DFT results

TaNb3C2N2 in R-3m (+1.6% biaxial strain in the (0001) plane, other dimensions held) was studied in DFT-PBE, where its density of states within about 0.2 eV of the Fermi level equals 0.426 states/eV per atom, its energy relative to the unstrained cell equals 11.74 meV/atom and its mean in-plane stress, positive in tension equals 10.54 GPa.

VPt2S3Se3 in P3m1 was studied in rev-vdW-DF2, where its calculated band gap equals 0.0 eV.

strontium scandium titanium oxide (SrSc2TiO6) in R32 was studied in PET-OMat-S (machine-learned potential), where its volume equals 13 Å³ per atom.

Within DFT-PBEsol, intermetallic Al3Ag in Pm-3m (at the lattice parameters of Pt3Ag) is found to have an elastic constant C44 of 25.86 GPa, a Poisson's ratio (Hill average) of 0.371, a longitudinal speed of sound in a polycrystal of 5.820 km/s, a transverse speed of sound in a polycrystal of 2.633 km/s and an elastic Debye temperature of 356.3 K.

Within DFT-PBEsol, HfSi5N8 in Pm (+3.6% (001) biaxial strain, out-of-plane dimension fixed) is found to have a hole mass (harmonic mean over directions) of 1.127 m_e, an energy relative to the unstrained cell of 41.01 meV/atom and a mean in-plane stress, positive in tension of 15.17 GPa.

Within WC, intermetallic PtCo2Ni in P4/mmm is found to have a magnetic moment of 1.2 μB per atom.

BaSrOSe in P4/mmm (at 6 GPa) was studied in GW (G0W0@PBE), where its calculated smallest direct gap equals 2.541 eV.

Within DFT-PBEsol, HfGeO4 in P4/nbm is found to have a calculated band gap of 4.0 eV.

Within DFT (r2SCAN), intermetallic VPtNi in Pmmm (remark: doubtful: it includes the strain energy of another functional's geometry) is found to have a formation energy of -0.4 eV per atom.

potassium lanthanum tin oxide (KLaSn2O6) in P4/mmm was studied in DFT-PBEsol (remark: doubtful), where its hole mass (harmonic mean over directions) equals 2.062 m_e.

wurtzite MgSe in P63mc (+3.6% shear strain between [0001] and [11-20]) was studied in GLLB-SC, where its electron effective mass equals 0.24 electron masses.

Pb5Cl2Br8 in P4/n (on the lattice of Ba5Cl2Br8) was studied in DFT-PBE, where its calculated smallest direct gap equals 2.675 eV.

Sn4Ge3C in P-43m (ε_[111] = -1.2%, uniaxial) was studied in DFT-PBEsol, where its volume equals 25 Å³ per atom.

SnSi7C8 in P3m1 (ε_[11-20] = +3%, uniaxial) was studied in DFT-PBE, where its calculated smallest direct gap equals 2.274 eV.

Within rev-vdW-DF2, WVSe3Te in P3m1 is found to have a density of 7.715 g/cm³, a mean distance to the nearest neighbour of 2.553 Å, a lattice constant a of 3.371 Å, a lattice constant c of 26.21 Å and a mean distance from the V site to its 6 nearest neighbours of 2.544 Å.

barium nickel germanide (Ba2Ni5Ge4) in C2/m (ε_biax = +1.6% in the (010) plane) was studied in DFT (r2SCAN), where its longest distance from Ba to its first shell of neighbours equals 4.135 Å and its strain normal to the (010) plane equals -0.769 %.

Within PBE+D3(BJ), aluminum yttrium oxide (AlYO3) in P3m1 is found to have a formation energy of -3.1 eV per atom. Measurements on AlYO3 (perovskite, Pnma) find a formation enthalpy of -1813.4 kJ/mol (298 K).

SiC2 in P-3m1 (ε_biax = +1% in the (0001) plane) was studied in PET-OMAD-S (machine-learned potential), where its energy relative to the unstrained cell equals 3.010 meV/atom and its mean in-plane stress, positive in tension equals 5.310 GPa.

Within DFT-PBEsol, Sb2GaP2As in P3m1 is found to have a density of 4.564 g/cm³, a mean distance to the nearest neighbour of 2.507 Å, a lattice constant a of 3.827 Å, a lattice constant c of 12.91 Å and a mean distance from the Sb site to its 4 nearest neighbours of 2.843 Å.

Al3P2As in Pmm2 (+3.6% [001]/[100] shear strain) was studied in DFT-PBE, where its mean distance to the nearest neighbour equals 2.392 Å, its shortest distance from P to its first shell of neighbours equals 2.376 Å and its longest distance from P to its first shell of neighbours equals 2.420 Å.

Within DFT-PBEsol, tungsten molybdenum oxide (W3MoO12) in Pmm2 (ε_[001] = +1.5%, uniaxial) is found to have a calculated smallest direct gap of 0.324 eV.

Within SCAN, sodium thallium aluminum chloride (Na2TlAlCl6) in P4/mmm is found to have a density of states within about 0.2 eV of the Fermi level of 0.052 states/eV per atom.

aluminum oxide (Al2O3) in R3m was studied in GW (G0W0@PBE), where its calculated band gap equals 6.7 eV. As measured, Al2O3 (phase not stated) has a band gap of 8.8 eV.

Within DFT-PBEsol, Rb2Cu2SeTe in P4mm is found to have a calculated band gap of 0.3 eV.